Relaxed structures from a DFT study of interstitial He at the 1/2⟨111⟩ screw dislocation in Nb (Im-3m)

They can include metastable forms and reference structures, such as a clean host or a free molecule. Learned potentials proposed many of the starting structures, and made any amorphous part.

The defect in the dipole's cell (HeNb405), relaxed in PBEsol with the first 204 atoms held:
406
Lattice="20.0833 -20.8592 1.4861 20.0833 20.8592 -1.4861 0 0 8.5031" pbc="T T T"
Nb 20.99 17.399 -1.175
Nb 15.645 8.146 -0.403
Nb 23.69 12.772 -0.394
Nb 19.711 10.424 -0.332
Nb 19.703 15.042 -0.294
Nb 15.62 3.591 -0.241
Nb 6.013 5.881 -0.106
Nb 19.572 19.676 -0.13
Nb 15.473 -1.025 0.122
Nb 10.142 3.651 0.221
Nb 10.147 8.156 0.206
Nb 4.822 -1.022 0.353
Nb 26.31 12.783 0.428
Nb 14.277 5.873 0.534
Nb 14.278 10.423 0.451
Nb 11.457 -8.085 0.644
Nb 11.462 -3.385 0.558
Nb 18.362 8.129 0.621
Nb 22.372 10.425 0.586
Nb 18.365 12.718 0.604
Nb 22.359 15.099 0.624
Nb 8.775 1.329 0.714
Nb 4.669 3.598 0.686
Nb 7.535 -5.726 0.917
Nb 14.212 1.311 0.86
Nb 8.76 5.883 1.038
Nb 3.562 -3.392 1.203
Nb 7.447 -1.036 1.178
Nb 18.022 -15.104 1.255
Nb 22.016 -12.722 1.275
Nb 18.009 -10.43 1.293
Nb 14.088 -3.372 1.294
Nb 12.903 8.155 1.34
Nb 14.072 -8.076 1.438
Nb 3.401 1.272 1.47
Nb 12.898 3.611 1.486
Nb 17.011 10.423 1.508
Nb 24.991 15.132 1.475
Nb 17.003 5.857 1.586
Nb 21.047 12.747 1.558
Nb 10.148 -5.739 1.67
Nb 10.145 -1.034 1.655
Nb 20.99 17.399 1.659
Nb 7.389 3.617 1.793
Nb 20.809 -19.681 2.008
Nb 6.207 -3.37 2.03
Nb 16.736 -3.391 2.119
Nb 12.847 -1.041 2.131
Nb 20.678 -15.047 2.173
Nb 20.67 -10.429 2.211
Nb 11.53 5.879 2.225
Nb 16.691 -12.777 2.273
Nb 24.733 -12.705 2.3
Nb 16.692 -8.084 2.259
Nb 2.158 -1.094 2.29
Nb 12.761 -5.727 2.421
Nb 6.077 1.315 2.434
Nb 15.645 8.146 2.431
Nb 23.69 12.772 2.44
Nb 12.764 -10.432 2.472
Nb 19.711 10.424 2.502
Nb 19.703 15.042 2.541
Nb 11.511 1.324 2.578
Nb 15.62 3.591 2.593
Nb 8.84 -8.084 2.707
Nb 6.013 5.881 2.729
Nb 19.572 19.676 2.705
Nb 8.831 -3.384 2.768
Nb 15.473 -1.025 2.956
Nb 10.147 8.156 3.04
Nb 19.392 -17.403 3.054
Nb 19.336 -8.107 3.14
Nb 10.142 3.651 3.055
Nb 23.371 -14.994 3.162
Nb 19.334 -12.752 3.156
Nb 15.388 -5.726 3.211
Nb 4.822 -1.022 3.187
Nb 15.38 -10.431 3.275
Nb 14.278 10.423 3.285
Nb 26.31 12.783 3.262
Nb 27.473 -12.699 3.39
Nb 11.462 -3.385 3.392
Nb 14.277 5.873 3.369
Nb 22.372 10.425 3.42
Nb 18.365 12.718 3.439
Nb 11.457 -8.085 3.478
Nb 8.775 1.329 3.548
Nb 4.669 3.598 3.52
Nb 18.362 8.129 3.456
Nb 22.359 15.099 3.459
Nb 14.212 1.311 3.694
Nb 7.535 -5.726 3.752
Nb 8.76 5.883 3.872
Nb 22.059 -17.322 4
Nb 3.562 -3.392 4.038
Nb 7.447 -1.036 4.012
Nb 18.022 -15.104 4.089
Nb 22.016 -12.722 4.109
Nb 18.009 -10.43 4.128
Nb 14.088 -3.372 4.128
Nb 12.903 8.155 4.175
Nb 14.072 -8.076 4.272
Nb 3.401 1.272 4.305
Nb 12.898 3.611 4.321
Nb 17.011 10.423 4.342
Nb 24.991 15.132 4.309
Nb 17.003 5.857 4.421
Nb 21.047 12.747 4.392
Nb 10.148 -5.739 4.504
Nb 10.145 -1.034 4.489
Nb 20.99 17.399 4.494
Nb 7.389 3.617 4.627
Nb 20.809 -19.681 4.843
Nb 6.207 -3.37 4.864
Nb 20.678 -15.047 5.007
Nb 20.67 -10.429 5.046
Nb 16.736 -3.391 4.953
Nb 12.847 -1.041 4.966
Nb 16.691 -12.777 5.107
Nb 24.733 -12.705 5.135
Nb 16.692 -8.084 5.093
Nb 2.158 -1.094 5.124
Nb 11.53 5.879 5.059
Nb 12.764 -10.432 5.306
Nb 12.761 -5.727 5.255
Nb 6.077 1.315 5.268
Nb 15.645 8.146 5.265
Nb 19.711 10.424 5.336
Nb 23.69 12.772 5.275
Nb 11.511 1.324 5.412
Nb 15.62 3.591 5.428
Nb 19.703 15.042 5.375
Nb 8.84 -8.084 5.541
Nb 19.572 19.676 5.539
Nb 8.831 -3.384 5.602
Nb 6.013 5.881 5.563
Nb 15.473 -1.025 5.79
Nb 19.392 -17.404 5.888
Nb 10.142 3.651 5.89
Nb 10.147 8.156 5.874
Nb 23.371 -14.994 5.996
Nb 19.334 -12.752 5.99
Nb 19.336 -8.107 5.975
Nb 15.388 -5.726 6.045
Nb 4.822 -1.022 6.022
Nb 15.38 -10.431 6.11
Nb 14.278 10.423 6.12
Nb 26.31 12.783 6.096
Nb 27.473 -12.699 6.225
Nb 11.462 -3.385 6.226
Nb 14.277 5.873 6.203
Nb 11.457 -8.085 6.313
Nb 18.362 8.129 6.29
Nb 22.372 10.425 6.254
Nb 18.365 12.718 6.273
Nb 22.359 15.099 6.293
Nb 8.775 1.329 6.382
Nb 4.669 3.598 6.355
Nb 14.212 1.311 6.529
Nb 7.535 -5.726 6.586
Nb 8.76 5.883 6.706
Nb 22.059 -17.322 6.834
Nb 7.447 -1.036 6.847
Nb 18.022 -15.104 6.923
Nb 22.016 -12.722 6.943
Nb 3.562 -3.392 6.872
Nb 18.009 -10.43 6.962
Nb 14.088 -3.372 6.962
Nb 12.903 8.155 7.009
Nb 14.072 -8.075 7.106
Nb 3.401 1.272 7.139
Nb 24.991 15.132 7.143
Nb 12.898 3.611 7.155
Nb 17.011 10.423 7.177
Nb 21.047 12.747 7.226
Nb 10.148 -5.739 7.339
Nb 10.145 -1.034 7.324
Nb 17.003 5.857 7.255
Nb 7.389 3.617 7.461
Nb 20.809 -19.681 7.677
Nb 6.207 -3.37 7.699
Nb 20.678 -15.047 7.841
Nb 16.736 -3.391 7.787
Nb 12.847 -1.041 7.8
Nb 16.691 -12.777 7.942
Nb 20.67 -10.429 7.88
Nb 16.692 -8.084 7.927
Nb 11.53 5.879 7.894
Nb 24.733 -12.705 7.969
Nb 2.158 -1.094 7.958
Nb 12.764 -10.432 8.14
Nb 12.761 -5.727 8.089
Nb 6.077 1.315 8.103
Nb 11.511 1.324 8.247
Nb 8.84 -8.084 8.375
Nb 8.831 -3.384 8.437
Nb 19.392 -17.403 8.723
Nb 23.371 -14.994 8.831
Nb 19.334 -12.752 8.824
Nb 19.336 -8.107 8.809
Nb 15.38 -10.431 8.944
Nb 15.388 -5.726 8.88
Nb 27.473 -12.699 9.059
Nb 22.059 -17.322 9.669
Nb 11.527 10.422 -0.653
Nb 27.618 10.432 -0.592
Nb 23.687 8.086 -0.383
Nb 15.651 12.698 -0.419
Nb 19.696 5.81 -0.262
Nb 34.174 3.366 -0.152
Nb 19.563 1.178 -0.063
Nb 30.251 1.017 0.177
Nb 30.232 5.736 0.204
Nb 27.491 -3.637 0.412
Nb 36.984 -1.274 0.408
Nb 26.308 8.081 0.438
Nb 26.269 3.406 0.593
Nb 32.934 1.031 0.704
Nb 36.821 3.388 0.675
Nb 22.348 5.76 0.651
Nb 18.326 17.317 0.712
Nb 31.631 -5.903 0.85
Nb 18.313 3.533 0.766
Nb 22.23 1.092 0.865
Nb 26.166 -1.315 1.045
Nb 18.136 -1.094 1.019
Nb 32.847 5.721 0.96
Nb 22.058 -3.536 1.118
Nb 18.022 -5.758 1.226
Nb 35.724 -3.606 1.192
Nb 31.637 -1.345 1.17
Nb 28.926 8.087 1.234
Nb 22.019 -8.133 1.257
Nb 26.11 -5.876 1.343
Nb 28.918 3.401 1.312
Nb 12.912 12.689 1.326
Nb 26.1 -10.428 1.427
Nb 25.001 10.43 1.435
Nb 14.072 -12.788 1.451
Nb 35.563 1.021 1.525
Nb 24.984 5.733 1.499
Nb 21.042 8.106 1.57
Nb 17.015 14.987 1.552
Nb 10.15 -10.431 1.683
Nb 30.235 -8.172 1.677
Nb 30.261 -3.671 1.653
Nb 20.978 3.455 1.707
Nb 24.888 1.034 1.754
Nb 16.889 1.268 1.824
Nb 20.807 -1.182 1.95
Nb 31.553 3.378 1.936
Nb 34.377 -5.891 1.988
Nb 31.544 8.079 2.007
Nb 20.682 -5.814 2.14
Nb 24.759 -3.588 2.124
Nb 28.9 -1.366 2.216
Nb 11.527 10.422 2.181
Nb 27.618 10.433 2.242
Nb 24.734 -8.151 2.28
Nb 34.316 -1.32 2.281
Nb 27.617 5.747 2.291
Nb 38.225 1.09 2.423
Nb 15.65 12.698 2.415
Nb 28.854 -10.435 2.535
Nb 28.855 -5.898 2.492
Nb 23.685 8.087 2.451
Nb 27.517 1.071 2.553
Nb 23.627 3.399 2.592
Nb 19.694 5.81 2.573
Nb 34.176 3.366 2.68
Nb 19.564 1.177 2.771
Nb 33.012 -3.633 2.921
Nb 23.487 -1.273 2.896
Nb 19.392 -3.457 3.01
Nb 30.249 1.029 3.012
Nb 30.232 5.735 3.041
Nb 23.378 -5.862 3.123
Nb 15.39 -15.137 3.238
Nb 23.369 -10.429 3.204
Nb 27.488 -3.63 3.243
Nb 36.985 -1.274 3.242
Nb 26.309 8.082 3.274
Nb 27.474 -8.165 3.372
Nb 26.28 3.403 3.417
Nb 32.936 1.033 3.538
Nb 36.822 3.388 3.51
Nb 22.347 5.76 3.485
Nb 18.326 17.317 3.546
Nb 18.312 3.532 3.6
Nb 31.627 -5.901 3.678
Nb 22.24 1.093 3.699
Nb 32.849 5.72 3.796
Nb 22.059 -3.543 3.948
Nb 26.173 -1.317 3.873
Nb 18.137 -1.093 3.853
Nb 35.724 -3.605 4.027
Nb 31.631 -1.34 3.992
Nb 22.019 -8.136 4.09
Nb 18.023 -5.758 4.059
Nb 28.927 3.408 4.132
Nb 28.928 8.086 4.071
Nb 26.106 -5.883 4.18
Nb 12.911 12.689 4.159
Nb 14.072 -12.789 4.286
Nb 26.101 -10.43 4.261
Nb 24.985 5.738 4.331
Nb 25.002 10.429 4.27
Nb 35.564 1.021 4.359
Nb 21.042 8.105 4.405
Nb 17.016 14.987 4.385
Nb 10.151 -10.431 4.518
Nb 30.234 -8.17 4.51
Nb 30.258 -3.676 4.481
Nb 20.979 3.455 4.54
Nb 24.893 1.041 4.589
Nb 16.889 1.268 4.658
Nb 34.376 -5.89 4.822
Nb 20.808 -1.184 4.784
Nb 31.556 3.382 4.768
Nb 31.544 8.078 4.841
Nb 20.679 -5.817 4.974
Nb 24.751 -3.604 4.952
Nb 28.929 -1.38 4.973
Nb 11.527 10.423 5.015
Nb 24.735 -8.154 5.115
Nb 34.316 -1.32 5.116
Nb 27.621 5.737 5.128
Nb 27.619 10.432 5.077
Nb 15.65 12.698 5.249
Nb 28.85 -5.899 5.327
Nb 27.537 1.133 5.268
Nb 38.225 1.09 5.258
Nb 23.687 8.085 5.287
Nb 28.854 -10.433 5.368
Nb 23.635 3.398 5.427
Nb 19.695 5.809 5.407
Nb 34.175 3.367 5.517
Nb 19.565 1.178 5.604
Nb 23.465 -1.28 5.727
Nb 33.009 -3.625 5.755
Nb 19.391 -3.46 5.845
Nb 30.267 1.032 5.819
Nb 30.233 5.734 5.881
Nb 23.369 -10.429 6.039
Nb 23.374 -5.865 5.956
Nb 15.391 -15.136 6.073
Nb 27.496 -3.63 6.07
Nb 36.985 -1.275 6.077
Nb 26.311 8.081 6.109
Nb 27.475 -8.167 6.208
Nb 26.278 3.394 6.247
Nb 36.822 3.388 6.344
Nb 22.349 5.76 6.32
Nb 32.938 1.031 6.371
Nb 18.313 3.532 6.435
Nb 18.327 17.317 6.381
Nb 31.628 -5.901 6.515
Nb 22.235 1.094 6.533
Nb 32.847 5.72 6.631
Nb 26.076 -1.377 6.69
Nb 18.137 -1.093 6.687
Nb 22.055 -3.541 6.786
Nb 31.628 -1.34 6.832
Nb 22.019 -8.134 6.926
Nb 18.022 -5.758 6.894
Nb 35.725 -3.608 6.86
He 27.737 -0.263 6.898
Nb 28.925 8.086 6.904
Nb 26.105 -5.88 7.01
Nb 28.912 3.378 6.987
Nb 12.912 12.689 6.993
Nb 14.072 -12.788 7.12
Nb 26.101 -10.429 7.096
Nb 25.002 10.43 7.105
Nb 35.562 1.021 7.193
Nb 24.99 5.728 7.161
Nb 21.043 8.106 7.24
Nb 17.015 14.988 7.22
Nb 30.234 -8.172 7.344
Nb 30.277 -3.699 7.331
Nb 10.151 -10.431 7.351
Nb 24.883 1.041 7.426
Nb 20.979 3.456 7.374
Nb 16.889 1.268 7.493
Nb 20.802 -1.182 7.62
Nb 31.545 3.376 7.606
Nb 34.379 -5.891 7.657
Nb 31.543 8.078 7.676
Nb 20.68 -5.812 7.809
Nb 24.742 -3.601 7.793
Nb 24.736 -8.151 7.95
Nb 34.317 -1.322 7.945
Nb 28.983 -1.458 7.987
Nb 27.619 5.735 7.959
Nb 38.225 1.09 8.092
Nb 28.854 -10.434 8.203
Nb 28.853 -5.903 8.164
Nb 27.516 1.111 8.335
Nb 23.624 3.396 8.259
Nb 33.015 -3.631 8.59
Nb 23.477 -1.27 8.567
Nb 19.388 -3.459 8.679
Nb 23.38 -5.856 8.791
Nb 15.391 -15.137 8.907
Nb 23.37 -10.426 8.873
Nb 27.476 -8.166 9.041

The defect in the dipole's cell (HeNb405), relaxed in PBEsol with the first 210 atoms held:
406
Lattice="20.0833 -20.8592 1.4861 20.0833 20.8592 -1.4861 0 0 8.5031" pbc="T T T"
Nb 27.617 10.427 -0.593
Nb 15.645 8.146 -0.403
Nb 23.69 12.772 -0.394
Nb 19.699 5.807 -0.261
Nb 19.711 10.424 -0.332
Nb 15.62 3.591 -0.241
Nb 6.013 5.881 -0.106
Nb 15.473 -1.025 0.122
Nb 10.142 3.651 0.221
Nb 10.147 8.156 0.206
Nb 4.822 -1.022 0.353
Nb 26.31 12.783 0.428
Nb 14.277 5.873 0.534
Nb 11.457 -8.085 0.644
Nb 11.462 -3.385 0.558
Nb 18.362 8.129 0.621
Nb 22.372 10.425 0.586
Nb 22.359 15.099 0.624
Nb 8.775 1.329 0.714
Nb 4.669 3.598 0.686
Nb 18.316 3.533 0.764
Nb 7.535 -5.726 0.917
Nb 14.212 1.311 0.86
Nb 18.139 -1.093 1.017
Nb 8.76 5.883 1.038
Nb 18.024 -5.757 1.225
Nb 3.562 -3.392 1.203
Nb 7.447 -1.036 1.178
Nb 22.016 -12.722 1.275
Nb 18.009 -10.43 1.293
Nb 22.019 -8.134 1.258
Nb 14.088 -3.372 1.294
Nb 12.903 8.155 1.34
Nb 14.072 -8.076 1.438
Nb 25.001 10.426 1.438
Nb 3.401 1.272 1.47
Nb 12.898 3.611 1.486
Nb 17.011 10.423 1.508
Nb 24.991 15.132 1.475
Nb 17.003 5.857 1.586
Nb 21.045 8.102 1.573
Nb 21.047 12.747 1.558
Nb 10.148 -5.739 1.67
Nb 10.145 -1.034 1.655
Nb 16.892 1.268 1.823
Nb 7.389 3.617 1.793
Nb 6.207 -3.37 2.03
Nb 16.736 -3.391 2.119
Nb 12.847 -1.041 2.131
Nb 20.678 -15.047 2.173
Nb 20.67 -10.429 2.211
Nb 11.53 5.879 2.225
Nb 27.617 10.427 2.242
Nb 24.733 -12.705 2.3
Nb 16.692 -8.084 2.259
Nb 2.158 -1.094 2.29
Nb 12.761 -5.727 2.421
Nb 6.077 1.315 2.434
Nb 15.645 8.146 2.431
Nb 23.69 12.772 2.44
Nb 12.764 -10.432 2.472
Nb 19.711 10.424 2.502
Nb 11.511 1.324 2.578
Nb 15.62 3.591 2.593
Nb 19.699 5.807 2.573
Nb 8.84 -8.084 2.707
Nb 6.013 5.881 2.729
Nb 8.831 -3.384 2.768
Nb 19.394 -3.457 3.008
Nb 15.473 -1.025 2.956
Nb 10.147 8.156 3.04
Nb 19.336 -8.107 3.14
Nb 10.142 3.651 3.055
Nb 23.371 -14.994 3.162
Nb 19.334 -12.752 3.156
Nb 23.37 -10.428 3.205
Nb 15.388 -5.726 3.211
Nb 4.822 -1.022 3.187
Nb 15.38 -10.431 3.275
Nb 26.31 12.783 3.262
Nb 27.473 -12.699 3.39
Nb 11.462 -3.385 3.392
Nb 14.277 5.873 3.369
Nb 22.372 10.425 3.42
Nb 11.457 -8.085 3.478
Nb 8.775 1.329 3.548
Nb 4.669 3.598 3.52
Nb 18.362 8.129 3.456
Nb 22.359 15.099 3.459
Nb 18.316 3.533 3.599
Nb 14.212 1.311 3.694
Nb 7.535 -5.726 3.752
Nb 18.139 -1.093 3.851
Nb 8.76 5.883 3.872
Nb 22.059 -17.322 4
Nb 3.562 -3.392 4.038
Nb 7.447 -1.036 4.012
Nb 22.016 -12.722 4.109
Nb 18.009 -10.43 4.128
Nb 22.019 -8.134 4.092
Nb 18.024 -5.757 4.059
Nb 14.088 -3.372 4.128
Nb 12.903 8.155 4.175
Nb 14.072 -8.076 4.272
Nb 3.401 1.272 4.305
Nb 12.898 3.611 4.321
Nb 17.011 10.423 4.342
Nb 25.001 10.426 4.272
Nb 24.991 15.132 4.309
Nb 17.003 5.857 4.421
Nb 21.044 8.102 4.407
Nb 21.047 12.747 4.392
Nb 10.148 -5.739 4.504
Nb 10.145 -1.034 4.489
Nb 7.389 3.617 4.627
Nb 16.892 1.268 4.657
Nb 6.207 -3.37 4.864
Nb 20.678 -15.047 5.007
Nb 20.67 -10.429 5.046
Nb 16.736 -3.391 4.953
Nb 12.847 -1.041 4.966
Nb 24.733 -12.705 5.135
Nb 16.692 -8.084 5.093
Nb 2.158 -1.094 5.124
Nb 11.53 5.879 5.059
Nb 27.617 10.427 5.076
Nb 12.764 -10.432 5.306
Nb 12.761 -5.727 5.255
Nb 6.077 1.315 5.268
Nb 15.645 8.146 5.265
Nb 19.711 10.424 5.336
Nb 23.69 12.772 5.275
Nb 11.511 1.324 5.412
Nb 15.62 3.591 5.428
Nb 19.699 5.807 5.407
Nb 8.84 -8.084 5.541
Nb 8.831 -3.384 5.602
Nb 6.013 5.881 5.563
Nb 19.394 -3.457 5.843
Nb 15.473 -1.025 5.79
Nb 10.142 3.651 5.89
Nb 10.147 8.156 5.874
Nb 23.371 -14.994 5.996
Nb 19.334 -12.752 5.99
Nb 23.37 -10.427 6.039
Nb 19.336 -8.107 5.975
Nb 15.388 -5.726 6.045
Nb 4.822 -1.022 6.022
Nb 15.38 -10.431 6.11
Nb 26.31 12.783 6.096
Nb 27.473 -12.699 6.225
Nb 11.462 -3.385 6.226
Nb 14.277 5.873 6.203
Nb 11.457 -8.085 6.313
Nb 18.362 8.129 6.29
Nb 22.372 10.425 6.254
Nb 22.359 15.099 6.293
Nb 8.775 1.329 6.382
Nb 18.316 3.533 6.433
Nb 4.669 3.598 6.355
Nb 14.212 1.311 6.529
Nb 7.535 -5.726 6.586
Nb 18.139 -1.093 6.686
Nb 8.76 5.883 6.706
Nb 22.059 -17.322 6.834
Nb 7.447 -1.036 6.847
Nb 22.016 -12.722 6.943
Nb 22.019 -8.134 6.926
Nb 18.024 -5.757 6.894
Nb 3.562 -3.392 6.872
Nb 18.009 -10.43 6.962
Nb 14.088 -3.372 6.962
Nb 12.903 8.155 7.009
Nb 14.072 -8.075 7.106
Nb 3.401 1.272 7.139
Nb 25.001 10.426 7.107
Nb 24.991 15.132 7.143
Nb 12.898 3.611 7.155
Nb 21.045 8.102 7.242
Nb 17.011 10.423 7.177
Nb 21.047 12.747 7.226
Nb 10.148 -5.739 7.339
Nb 10.145 -1.034 7.324
Nb 17.003 5.857 7.255
Nb 16.892 1.268 7.491
Nb 7.389 3.617 7.461
Nb 6.207 -3.37 7.699
Nb 20.678 -15.047 7.841
Nb 16.736 -3.391 7.787
Nb 12.847 -1.041 7.8
Nb 20.67 -10.429 7.88
Nb 16.692 -8.084 7.927
Nb 11.53 5.879 7.894
Nb 24.733 -12.705 7.969
Nb 2.158 -1.094 7.958
Nb 12.764 -10.432 8.14
Nb 12.761 -5.727 8.089
Nb 6.077 1.315 8.103
Nb 11.511 1.324 8.247
Nb 8.84 -8.084 8.375
Nb 8.831 -3.384 8.437
Nb 19.394 -3.457 8.677
Nb 23.371 -14.994 8.831
Nb 19.334 -12.752 8.824
Nb 19.336 -8.107 8.809
Nb 15.38 -10.431 8.944
Nb 23.37 -10.427 8.874
Nb 15.388 -5.726 8.88
Nb 27.473 -12.699 9.059
Nb 22.059 -17.322 9.669
Nb 20.993 17.399 -1.177
Nb 11.526 10.423 -0.655
Nb 23.688 8.082 -0.38
Nb 15.649 12.696 -0.421
Nb 19.709 15.041 -0.294
Nb 23.641 3.389 -0.24
Nb 34.18 3.371 -0.152
Nb 19.568 1.178 -0.066
Nb 19.576 19.677 -0.131
Nb 30.225 1.167 0.224
Nb 30.229 5.749 0.206
Nb 27.458 -3.625 0.396
Nb 36.988 -1.274 0.399
Nb 26.307 8.073 0.442
Nb 14.278 10.422 0.452
Nb 26.285 3.366 0.585
Nb 18.367 12.717 0.606
Nb 32.955 1.064 0.713
Nb 36.826 3.391 0.676
Nb 22.358 5.753 0.654
Nb 18.329 17.315 0.707
Nb 31.62 -5.892 0.843
Nb 22.236 1.091 0.864
Nb 26.159 -1.311 1.035
Nb 32.849 5.732 0.965
Nb 22.057 -3.539 1.118
Nb 35.728 -3.609 1.187
Nb 28.924 8.083 1.232
Nb 18.023 -15.102 1.256
Nb 26.098 -5.878 1.341
Nb 31.74 -1.331 1.341
Nb 28.91 3.412 1.321
Nb 12.908 12.688 1.322
Nb 26.101 -10.43 1.426
Nb 14.071 -12.786 1.452
Nb 35.574 1.036 1.526
Nb 24.99 5.723 1.502
Nb 17.018 14.984 1.553
Nb 10.149 -10.43 1.682
Nb 30.231 -8.166 1.67
Nb 30.246 -3.655 1.653
Nb 20.985 3.453 1.706
Nb 20.993 17.398 1.656
Nb 24.901 1.023 1.762
Nb 20.809 -1.181 1.947
Nb 20.812 -19.681 2.007
Nb 34.376 -5.898 1.98
Nb 31.556 3.399 1.952
Nb 31.542 8.086 2.009
Nb 20.68 -5.813 2.141
Nb 24.751 -3.594 2.124
Nb 28.873 -1.345 2.186
Nb 11.526 10.421 2.178
Nb 16.692 -12.775 2.275
Nb 24.735 -8.153 2.281
Nb 34.347 -1.321 2.293
Nb 27.618 5.724 2.29
Nb 38.231 1.094 2.422
Nb 15.653 12.693 2.415
Nb 28.852 -10.433 2.531
Nb 28.847 -5.892 2.488
Nb 23.688 8.08 2.454
Nb 19.709 15.039 2.54
Nb 27.531 1.042 2.583
Nb 23.641 3.388 2.595
Nb 34.186 3.38 2.688
Nb 19.579 19.677 2.702
Nb 19.568 1.178 2.768
Nb 33.015 -3.654 2.924
Nb 23.485 -1.272 2.893
Nb 30.256 1.033 3.026
Nb 30.235 5.748 3.046
Nb 19.394 -17.402 3.054
Nb 23.376 -5.863 3.126
Nb 15.394 -15.13 3.241
Nb 27.48 -3.622 3.226
Nb 36.989 -1.275 3.239
Nb 26.305 8.073 3.275
Nb 14.279 10.42 3.286
Nb 27.474 -8.164 3.368
Nb 26.289 3.366 3.422
Nb 18.368 12.716 3.441
Nb 32.949 1.039 3.539
Nb 36.828 3.396 3.513
Nb 22.356 5.753 3.488
Nb 18.332 17.314 3.545
Nb 31.617 -5.906 3.675
Nb 22.239 1.09 3.699
Nb 32.847 5.726 3.799
Nb 26.167 -1.317 3.862
Nb 35.74 -3.618 4.027
Nb 22.061 -3.537 3.951
Nb 31.641 -1.355 4
Nb 18.025 -15.099 4.09
Nb 28.921 3.384 4.147
Nb 28.922 8.083 4.068
Nb 26.099 -5.881 4.176
Nb 12.908 12.685 4.157
Nb 14.073 -12.784 4.287
Nb 26.101 -10.431 4.26
Nb 24.99 5.723 4.335
Nb 35.571 1.031 4.36
Nb 17.016 14.985 4.391
Nb 10.149 -10.429 4.517
Nb 30.231 -8.172 4.503
Nb 30.239 -3.674 4.488
Nb 20.985 3.454 4.54
Nb 20.992 17.399 4.491
Nb 24.906 1.024 4.592
Nb 20.812 -19.681 4.842
Nb 34.372 -5.896 4.821
Nb 20.808 -1.181 4.781
Nb 31.554 3.386 4.78
Nb 31.541 8.082 4.843
Nb 20.68 -5.813 4.975
Nb 24.75 -3.602 4.952
Nb 28.876 -1.347 4.997
Nb 11.526 10.423 5.014
Nb 16.693 -12.773 5.109
Nb 24.733 -8.154 5.115
Nb 34.341 -1.323 5.108
Nb 27.617 5.726 5.126
Nb 15.649 12.697 5.248
Nb 28.844 -5.901 5.316
Nb 38.228 1.092 5.257
Nb 23.687 8.082 5.288
Nb 28.852 -10.435 5.367
Nb 27.529 1.037 5.417
Nb 23.642 3.388 5.429
Nb 19.707 15.039 5.375
Nb 34.18 3.372 5.517
Nb 19.575 19.677 5.538
Nb 19.569 1.179 5.602
Nb 33.016 -3.662 5.74
Nb 23.487 -1.271 5.728
Nb 30.257 1.035 5.834
Nb 19.395 -17.401 5.89
Nb 30.229 5.744 5.873
Nb 23.373 -5.865 5.959
Nb 15.392 -15.131 6.077
Nb 27.471 -3.631 6.055
Nb 36.993 -1.276 6.08
Nb 26.307 8.073 6.109
Nb 14.28 10.421 6.12
Nb 27.474 -8.166 6.204
Nb 26.288 3.372 6.251
Nb 36.822 3.393 6.346
Nb 22.356 5.754 6.322
Nb 18.367 12.715 6.274
Nb 32.937 1.026 6.376
Nb 18.329 17.312 6.38
Nb 31.614 -5.911 6.511
Nb 22.238 1.09 6.532
Nb 32.844 5.726 6.633
Nb 31.674 -1.451 6.661
Nb 26.141 -1.32 6.69
Nb 22.063 -3.538 6.787
Nb 18.023 -15.1 6.925
Nb 35.727 -3.611 6.866
Nb 28.922 8.088 6.9
Nb 26.096 -5.886 7.009
Nb 28.913 3.387 6.975
Nb 12.908 12.687 6.992
Nb 14.072 -12.786 7.121
Nb 26.102 -10.43 7.095
Nb 35.562 1.022 7.192
Nb 24.988 5.725 7.169
Nb 17.019 14.986 7.222
Nb 30.233 -8.168 7.342
Nb 30.224 -3.691 7.314
Nb 10.149 -10.429 7.35
Nb 24.906 1.029 7.428
Nb 20.986 3.453 7.374
Nb 20.809 -1.181 7.614
Nb 31.545 3.407 7.61
Nb 20.811 -19.68 7.675
Nb 34.372 -5.892 7.663
Nb 31.538 8.083 7.677
Nb 20.681 -5.813 7.809
Nb 24.747 -3.597 7.792
Nb 28.749 -1.387 7.8
Nb 16.692 -12.775 7.943
Nb 34.309 -1.32 7.937
Nb 24.735 -8.151 7.95
Nb 27.613 5.731 7.954
Nb 38.23 1.092 8.09
Nb 28.853 -10.432 8.201
Nb 28.849 -5.893 8.157
He 30.63 -0.766 8.257
Nb 27.53 1.041 8.253
Nb 32.996 -3.626 8.602
Nb 23.479 -1.269 8.566
Nb 19.394 -17.402 8.722
Nb 23.373 -5.861 8.794
Nb 15.392 -15.133 8.911
Nb 27.473 -8.164 9.038
